Compound, Symmetry, Case, Method, Remark, Result
(1 1 0)-oriented Nb1 Ru2 Ti1 surface, "P4/mmm, no. 123", 4.3 Å thick film, DFT-PBEsol, -, average nearest-neighbor distance 2.545 angstrom; separation of the film's two opposite outermost atomic planes 2.227 angstrom; min. internuclear distance 2.536 angstrom
HfSiO4 (hafnium orthosilicate), "Cmmm, no. 65", "(0 1 0) face, 13.1 Å thick film", DFT-PBE, -, average nearest-neighbor distance 1.859 angstrom; separation of the film's two opposite outermost atomic planes 12.45 angstrom; min. internuclear distance 1.751 angstrom
Si2N2O (disilicon dinitride oxide), "Cmc2_1, no. 36", "(0 1 0) face, 11.1 Å thick film", DFT-PBE, -, average nearest-neighbor distance 1.661 angstrom; separation of the film's two opposite outermost atomic planes 9.770 angstrom; min. internuclear distance 1.612 angstrom
MgO, Pm-3n, "(001) surface, 6.6 Å film", DFT-PBE, -, average nearest-neighbor distance 1.920 angstrom; separation of the film's two opposite outermost atomic planes 5.754 angstrom; min. internuclear distance 1.884 angstrom
Ni2In3, P-3m1, "(0001) surface, 10.5 Å film", DFT (LDA), -, average nearest-neighbor distance 2.592 angstrom; separation of the film's two opposite outermost atomic planes 8.834 angstrom; min. internuclear distance 2.574 angstrom
HfO2 (hafnium dioxide), -, "(001)-oriented film, thickness of about 8 Å, with substitution of the outermost Hf by Ti", DFT-PBE, -, average nearest-neighbor distance 1.939 angstrom; thickness excluding van der Waals radii 6.209 angstrom; distance from a substituted site to the nearest host atom in the film 1.850 angstrom
(11-20)-oriented Mo1 N2 Nb1 surface, "P-6m2, no. 187", 5.9 Å thick film, DFT-PBEsol, -, average nearest-neighbor distance 2.064 angstrom; separation of the film's two opposite outermost atomic planes 4.343 angstrom; min. internuclear distance 2.017 angstrom
(1 0 0)-oriented Al1 N1 O4 surface, "P2_1, no. 4", 3.9 Å thick film, DFT-PBEsol, -, average nearest-neighbor distance 1.438 angstrom; separation of the film's two opposite outermost atomic planes 2.353 angstrom; min. internuclear distance 1.332 angstrom
(1 1 0)-oriented cubic niobium(IV) carbide surface, -, 11.0 Å thick film, DFT-PBEsol, -, average nearest-neighbor distance 2.172 angstrom; separation of the film's two opposite outermost atomic planes 9.447 angstrom; min. internuclear distance 2.083 angstrom
(0 0 1)-oriented B1 aluminum nitride surface, -, 4.0 Å thick film, DFT-PBEsol, -, average nearest-neighbor distance 2.025 angstrom; separation of the film's two opposite outermost atomic planes 2.119 angstrom; min. internuclear distance 2.025 angstrom
Nb1 Se1 Te1, "P6_3mc, no. 186", "atomically thin sheet, 3-layer slab", rev-vdW-DF2, -, average nearest-neighbor distance 2.673 angstrom; thickness excluding van der Waals radii 16.97 angstrom; average interlayer spacing 6.726 angstrom
(11-20)-oriented Al1 B1 N1 P1 surface, "P3m1, no. 156", 6.3 Å thick film, DFT-r2SCAN, -, average nearest-neighbor distance 1.692 angstrom; separation of the film's two opposite outermost atomic planes 5.281 angstrom; min. internuclear distance 1.410 angstrom
HfSnO4, I41md, "(110) surface, 4.8 Å film", DFT-r2SCAN, -, average nearest-neighbor distance 1.971 angstrom; separation of the film's two opposite outermost atomic planes 4.423 angstrom; min. internuclear distance 1.947 angstrom
(1 0 0)-oriented Fe3 Ni2 Pt1 surface, "Cmmm, no. 65", 5.5 Å thick film, DFT-PBE, -, average nearest-neighbor distance 2.497 angstrom; separation of the film's two opposite outermost atomic planes 3.746 angstrom; min. internuclear distance 2.437 angstrom
(1 1 0)-oriented half-Heusler MgCuSn surface, -, 4.4 Å thick film, DFT-PBEsol, -, average nearest-neighbor distance 2.600 angstrom; separation of the film's two opposite outermost atomic planes 2.275 angstrom; min. internuclear distance 2.595 angstrom
TiTaSi2, Immm, "(010) surface, 9.1 Å film", DFT-PBE, -, average nearest-neighbor distance 2.589 angstrom; separation of the film's two opposite outermost atomic planes 6.900 angstrom; min. internuclear distance 2.573 angstrom
Li3Ga2, R-3m, "(0001) surface, 13.8 Å film", DFT-PBEsol, doubtful, average nearest-neighbor distance 2.602 angstrom
ZnSnI6, -, sheet, DFT-PBEsol, -, average nearest-neighbor distance 2.818 angstrom; thickness excluding van der Waals radii 3.313 angstrom; lattice parameter along the a axis 7.076 angstrom; mean separation ⟨d⟩ between iodine and its 2 closest neighbors 2.841 angstrom
(1 0 0)-oriented Ge1 Ni1 Pt1 Si1 surface, "Pmn2_1, no. 31", 3.5 Å thick film, DFT-PBEsol, -, average nearest-neighbor distance 2.364 angstrom; separation of the film's two opposite outermost atomic planes 2.924 angstrom; min. internuclear distance 2.324 angstrom
IrCu, P-6m2, "(11-20) surface, 4.0 Å film", DFT-PBEsol, -, average nearest-neighbor distance 2.466 angstrom; separation of the film's two opposite outermost atomic planes 2.453 angstrom; min. internuclear distance 2.428 angstrom
Al4P3As, Cm, "(010) surface, 3.9 Å film", DFT-PBEsol, -, average nearest-neighbor distance 2.311 angstrom; separation of the film's two opposite outermost atomic planes 2.663 angstrom; min. internuclear distance 2.293 angstrom
Ta2PdS6, C2/m, "sheet, 2 layers", PBE+D3(BJ), -, average nearest-neighbor distance 2.407 angstrom; thickness excluding van der Waals radii 9.401 angstrom; average interlayer spacing 5.740 angstrom
cinnabar-type HgSe, P3121, "(10-10) surface, 9.8 Å film", DFT-r2SCAN, -, average nearest-neighbor distance 2.513 angstrom; separation of the film's two opposite outermost atomic planes 8.898 angstrom; min. internuclear distance 2.500 angstrom
(1 1 0)-oriented Ge1 Mo1 Si1 surface, "I4mm, no. 107", 6.9 Å thick film, DFT-PBE, -, average nearest-neighbor distance 2.579 angstrom; separation of the film's two opposite outermost atomic planes 4.915 angstrom; min. internuclear distance 2.522 angstrom
(0001)-oriented Al1 Mo1 Si1 surface, "P3_212, no. 153", 4.4 Å thick film, DFT-PBEsol, -, average nearest-neighbor distance 2.524 angstrom; separation of the film's two opposite outermost atomic planes 2.594 angstrom; min. internuclear distance 2.434 angstrom
TiN (titanium mononitride), -, "(1 1 0) face, 5.9 Å thick film", DFT-PBEsol, -, average nearest-neighbor distance 2.001 angstrom; separation of the film's two opposite outermost atomic planes 4.408 angstrom; min. internuclear distance 1.964 angstrom
CuAs2, Pnnm, "(100) surface, 11.9 Å film", DFT-PBE, -, average nearest-neighbor distance 2.389 angstrom; separation of the film's two opposite outermost atomic planes 10.96 angstrom; min. internuclear distance 2.299 angstrom
(1 0 0)-oriented ordered In0.8Ga0.2P surface, "Imm2, no. 44", 6.1 Å thick film, DFT-PBEsol, -, average nearest-neighbor distance 2.457 angstrom; separation of the film's two opposite outermost atomic planes 4.640 angstrom; min. internuclear distance 2.319 angstrom
HfZrO4, Pc, "(010) surface, 5.3 Å film", DFT-PBE, -, average nearest-neighbor distance 2.005 angstrom; separation of the film's two opposite outermost atomic planes 4.539 angstrom; min. internuclear distance 1.997 angstrom
(11-20)-oriented Co1 Cu1 surface, "P-6m2, no. 187", 7.5 Å thick film, DFT-PBE, -, average nearest-neighbor distance 2.404 angstrom; separation of the film's two opposite outermost atomic planes 6.261 angstrom; min. internuclear distance 2.337 angstrom
(0 1 0)-oriented Ge1 N4 Si2 surface, "P2_1/m, no. 11", 5.9 Å thick film, DFT (LDA), -, average nearest-neighbor distance 1.686 angstrom; separation of the film's two opposite outermost atomic planes 4.934 angstrom; min. internuclear distance 1.609 angstrom
C49 TiSi2, Cmcm, "(001) surface, 7.2 Å film", DFT-PBE, -, average nearest-neighbor distance 2.466 angstrom; separation of the film's two opposite outermost atomic planes 5.576 angstrom; min. internuclear distance 2.375 angstrom